{"formula": "the gas-phase dissociative electron attachment e⁻ + AuI2 → AuI⁻ + I", "xc": "CCSD(T)//ωB97X-D3(BJ)", "remark": "not checked against measurements", "0 K thermochemical limit for the reaction [eV]": -0.32}
{"formula": "HfO2", "case": "recoiling O atom, monoclinic baddeleyite structure, axes a < b < c, β = 99°, bonded to 4 Hf, 192-atom cell at 0 K, kicked along [0.17 -1 0.28], 30° from pointing at a bonded neighbour, on a line that passes 1.1 Å from the Hf atom 1.9 Å ahead, one trajectory after a recoil of 35.7 eV", "xc": "r2SCAN", "remark": "not checked against measurements", "E_stored (relaxed defect configuration) [eV]": 5.56}
{"formula": "Cu", "sg": "Fm-3m, no. 225", "case": "relaxed [100] tensile loading at a fixed hydrostatic pressure of −2 GPa, stress and strain measured from equilibrium at that pressure", "xc": "r2SCAN", "separation of the neighboring copper atoms pulled apart most under tensile loading to 0% strain [Å]": 2.537, "separation of the neighboring copper atoms pulled apart most under tensile loading to 1% strain [Å]": 2.545, "separation of the neighboring copper atoms pulled apart most under tensile loading to 2.5% strain [Å]": 2.557, "separation of the neighboring copper atoms pulled apart most under tensile loading to 5% strain [Å]": 2.579, "separation of the neighboring copper atoms pulled apart most under tensile loading to 7.5% strain [Å]": 2.603, "separation of the neighboring copper atoms pulled apart most under tensile loading to 10% strain [Å]": 2.629}
{"formula": "electron attachment to an isolated Co(SiH3)(CO)2 molecule with dissociation into neutral Co(CO)2 and the SiH3⁻ anion", "xc": "CCSD(T)//ωB97X-D3(BJ)", "remark": "not checked against measurements; a ground state's spin is unsure", "0 K thermochemical limit for the reaction [eV]": 0.33}
{"formula": "H interstitial in an amorphous Ga-Zn mixed oxide (Ga:Zn = 2:1 by moles of metal)", "case": "168-atom model no. 3", "xc": "DD-PBE0", "remark": "a learned potential made the glass; the activation energy is too high, to judge by measurements", "long-range migration barrier from the lowest-energy site, charge state +1 [eV]": 1.50}
{"formula": "clean Mo(110)", "case": "Hf atom (bonded to 4 F, and to Mo of the surface) of intact adsorbed HfF4, surface coverage 0.89 nm⁻²", "xc": "RPBE ΔSCF on r2SCAN+rVV10 geometries", "remark": "its lab check passed, but had no case like this; its calibration, in a metal, may not carry over; less sure for a transition metal in a compound", "Hf 4f7/2 core-level binding energy relative to EF (calibrated against one experimental peak) [eV]": 15.68}
{"formula": "(Zn, Zr)-codoped w-AlN with Zn on 12.5% and Zr on 12.5% of cation sites", "case": "σ = 0, monodomain, single SQS configuration, Al36Zn6Zr6N48", "xc": "HSE06", "remark": "not checked against measurements", "elastic modulus C11 [GPa]": 338, "elastic modulus C12 [GPa]": 146, "elastic modulus C13 [GPa]": 120, "elastic modulus C33 [GPa]": 269, "elastic modulus C44 [GPa]": 102}
{"formula": "C40 MoSi2", "case": "O in an interstitial position", "xc": "DD-RSH-CAM", "remark": "this charge state isn't settled", "d_min(O–Si), q = 0 [Å]": 1.65, "d_min(O–Si), q = -2 [Å]": 1.69}
{"formula": "isolated system of one neutral antimony atom and one neutral thallium atom", "case": "lowest state found, E(AB) − E(A) − E(B)", "xc": "scalar-relativistic LDA", "remark": "not checked against measurements", "interatomic potential at 0.4 Å [eV]": 8870.1, "interatomic potential at 0.45 Å [eV]": 6214.4, "interatomic potential at 0.5 Å [eV]": 4510.0, "interatomic potential at 0.6 Å [eV]": 2538.5, "interatomic potential at 0.7 Å [eV]": 1472.0, "interatomic potential at 0.8 Å [eV]": 884.9}
{"formula": "InGaZnO4 in the amorphous state", "case": "O atom (bonded to 3 In; to 3 In and 1 Ga without the defect; 1.60 Å from the defect) at an O vacancy (charge +2; the missing O was bonded to 2 In and 1 Zn; nearest metals In at 1.9 Å, In at 2.3 Å, Zn at 2.4 Å, Ga at 3.4 Å and Ga at 3.5 Å)", "xc": "r2SCAN", "remark": "such values missed their lab check; a learned potential made the glass; includes a lasting rearrangement of the glass", "NQCC C_Q for ¹⁷O [MHz]": 5.80, "asymmetry parameter of the nuclear quadrupole interaction": 0.17}
{"formula": "W", "sg": "Im-3m", "case": "S migration by the interstitial mechanism, at the highest saddle for diffusion in three dimensions, S next to 6 W", "xc": "r2SCAN", "remark": "rough, from a coarse k-mesh", "defect relaxation volume [Å³]": 19.0}
{"formula": "reaction AlH(EtCp)* → AlH* + (EtCp)* on Al/Ir-terminated IrAl(110)", "xc": "optB88-vdW//rev-vdW-DF2", "remark": "the same calculation in rev-vdW-DF2 missed its lab check", "activation energy from the adsorbed reactant [eV]": 0.34}
{"formula": "amorphous mixed oxide of indium, gallium and zinc in the atomic proportions 1:3:6", "case": "O atom (bonded to 1 Ga and 3 Zn at 1.90 to 2.27 Å), quenched sample no. 1, free of defects", "xc": "r2SCAN with semicore states", "remark": "such values missed their lab check; a learned potential made the glass", "NQCC C_Q for ¹⁷O [MHz]": 2.37}
{"formula": "gas-phase abstraction Ta((CH3)3CN)(N(CH3)2)3 + H → Ta(CH3C(CH2)(CH3)N)(N(CH3)2)3 + H2", "xc": "ωB97X-D3(BJ)", "Hirshfeld charge of Ta in the first product [e]": 0.67, "new H-H bond length (product 2) [Å]": 0.76, "order of the new H–H bond in the second reaction product from Mayer analysis": 1.00}
{"formula": "CF3C(O)O/Rh(211)", "xc": "rev-vdW-DF2", "Bader charge on the adsorbate (net) [e]": -0.59, "work function change upon adsorption at one adsorbate per 1.07 nm² [eV]": 0.53, "ω_max of the adsorbate (harmonic) [1/cm]": 1535}
{"formula": "RuCp2 adsorbed on fluorinated anatase TiO2(101), with 5.2 terminal F and 5.2 bridging F per nm²", "case": "not dissociated, surface concentration 0.86E14 cm-2", "xc": "rev-vdW-DF2//r2SCAN+rVV10", "remark": "not checked against measurements; the gap nearly closes, so it's sensitive to the cell and method", "E_slab+ads − E_slab − E_ads,free [eV]": -0.86}
{"formula": "3C-SiC", "case": "W atom occupying a C lattice site, charge state +4, off-site W (interstitial–vacancy-like), free-carrier scattering neglected, defect concentration 1×10²⁰ cm⁻³", "xc": "HSE06 (partly with r2SCAN force constants) + T-matrix and Boltzmann transport", "remark": "the same calculation in r2SCAN missed its lab check on dopants that give free carriers; the defect's scattering is probably a little low; may not be converged in the phonon mesh", "kL (T = 300 K, boundary scattering length 20 nm) [W/(m K)]": 22.8, "kL (T = 300 K, boundary scattering length 100 nm) [W/(m K)]": 38.0, "kL (T = 300 K, boundary scattering length 1000 nm) [W/(m K)]": 49.8}
{"formula": "α-cristobalite SiO2(101) with 4.9 single silanols per nm²", "case": "etch step (*O)3Si(OCH3) + H2O(g) → (*O)3Si(OH) + CH3OH(g) (H2O replacing OCH3), 1.63 nm² cell", "xc": "r2SCAN+rVV10", "Si-O distance at the transition state (a bond that the reaction forms) [Å]": 1.90, "O-H distance at the transition state (a bond that the reaction forms) [Å]": 1.12, "scissile O–H bond length in the transition structure [Å]": 1.30, "scissile Si–O bond length in the transition structure [Å]": 1.79, "lower bound on the imaginary frequency of the transition state [1/cm]": 814}
{"formula": "gas-phase reaction MoO2F → MoOF + O", "xc": "a collision-limit estimate on r2SCAN-D4//PBE0-D3(BJ) with Lindemann falloff", "remark": "not checked against measurements", "log10 of the upper-bound rate coefficient in s⁻¹ (300 °C, 100 Pa N2 buffer gas)": -43.4}
{"formula": "Rh_2 on clean Ti-terminated TiN(111)", "case": "lowest total energy among the structures sampled, no cluster-surface reaction", "xc": "r2SCAN+rVV10", "remark": "this method missed its lab check; the program warned about an electronic state; the slab's magnetism may be an artefact", "island binding energy per atom with respect to well-separated adatoms (> 0 if bound) [eV]": 0.10, "reaction energy for cluster(N) → cluster(N−1) + isolated adatom, all adsorbed [eV]": 0.20, "E/atom above the bulk metal [eV]": -0.48, "energy released per atom on forming the adsorbed cluster from free gas-phase atoms (positive if exothermic) [eV]": 6.26}
{"formula": "wurtzite AlN containing 50 at.% gallium relative to total cations", "case": "fully relaxed, single Al24Ga24N48 SQS", "xc": "LDA", "remark": "the same calculation in r2SCAN+rVV10 missed its lab check", "thickness-extensional coupling factor squared, k_t² [%]": 3.6}
{"formula": "vacancy-compensated Ca-doped Pca2₁ ZrO2, Ca on 3.12% of cation sites and vacancies on 1.56% of O sites", "case": "(111) film, in-plane biaxial strain 0%, a single quasi-random Zr31CaO63 configuration", "xc": "r2SCAN+rVV10", "average QTAIM atomic charge of Ca [e]": 1.58, "average QTAIM atomic charge of Zr [e]": 2.69, "average QTAIM atomic charge of O [e]": -1.35}
{"formula": "vacancy-compensated Sc-doped Pca2₁ HfO2, Sc on 6.25% of cation sites and vacancies on 1.56% of O sites", "case": "biaxially strained (-2%) (001) film, one Hf30Sc2O63 special quasi-random supercell, monodomain state, direction 1 the long axis and direction 3 the polar axis, with P measured from fluorite", "xc": "PBEsol", "remark": "not checked against measurements", "e33 [C m⁻²]": -0.63, "e31 [C m⁻²]": -0.70, "e32 [C m⁻²]": -1.35, "e15 [C m⁻²]": -0.01, "e24 [C m⁻²]": 0.79}
{"formula": "pristine wurtzite ZnO(10-10)", "case": "etch step PF3(g) → F (on 2 Zn) + PF2 (on 1 O and 1 Zn) (PF3 breaking its P-F bond), A_cell = 1.34 nm²", "xc": "r2SCAN+rVV10", "vibrational zero-point correction to the product energy with respect to the infinitely separated reactants [eV]": 0.01}